CaMoS2Cl in I-4m2, (100) surface, 3.8 Å film by DFT (LDA) -> surface energy per unit area 0.83 J m⁻²
rhombohedral elemental antimony(0001) surface, 18.4 Å thick film by DFT-PBE (remark: doubtful: it includes the strain energy of another functional's geometry) -> surface energy per unit area 0.17 J m⁻²
hieratite (potassium silicofluoride), (110) face, 11.5 Å thick film by PBE+D3(BJ) (remark: doubtful: it includes the strain energy of another functional's geometry) -> surface energy per unit area 0.31 J m⁻²
NaCl-type sodium hydride(001) surface, 16.8 Å thick film by DFT-PBEsol -> surface energy per unit area 0.24 J m⁻²
CrB-type calcium monosilicide(001) surface, 3.9 Å thick film by PET-MAD-S 1.6 (machine-learned potential) -> surface energy per unit area 0.92 J m⁻²
CrZrN2 in P4/mmm, (110) surface, 4.4 Å film by DFT-PBEsol -> surface energy per unit area 1.32 J m⁻²
B20 ruthenium monosilicide(001) surface, 9.4 Å thick film by DFT-PBE (remark: doubtful: it includes the strain energy of another functional's geometry) -> surface energy per unit area 2.08 J m⁻²
HfTi2(110) surface in C2/m, 8.8 Å thick film by PET-OMat-S (machine-learned potential) -> surface energy per unit area 1.71 J m⁻²
L12 Ag3Mg(111) surface, 9.6 Å thick film by DFT-PBE (remark: doubtful: the k-mesh, or the interpolation on it, may be too coarse) -> surface energy per unit area 0.78 J m⁻²
Pb2ZrTiO6 (lead zirconate titanate 50/50) in Amm2, (010) face, 8.0 Å thick film by MACE-MPA-0+D3(BJ) (machine-learned potential) -> surface energy per unit area 0.94 J m⁻²
BaMn2Sb2(101) surface in I4/mmm, 8.4 Å thick film by DFT-r2SCAN (remark: not the ground state; doubtful: it includes the strain energy of another functional's geometry) -> surface energy per unit area 1.04 J m⁻²
PdNiGe2(100) surface in Pmn21, 5.3 Å thick film by DFT-PBEsol -> surface energy per unit area 1.42 J m⁻²